Simulation summary

Formula  Symmetry  experimental value  Method  Result
tiemannite (HgSe)  -  density = 8.245 g/cm³ (298 K), cohesive energy = 80 kcal/mol, or 1.73 eV per atom  DFT-r2SCAN  density 7.86 g/cm^3; cohesion energy 1.75 eV per atom; DOS at E$_F$ 0.008 per eV per atom
Ag1 Cu1 Ga2 Se2 Te2  C2, monoclinic  -  r2SCAN+rVV10  density 5.86 g/cm^3; decomposition energy ΔE$_d$ (compound minus competing phases) 34 meV/atom; cohesion energy 3.37 eV per atom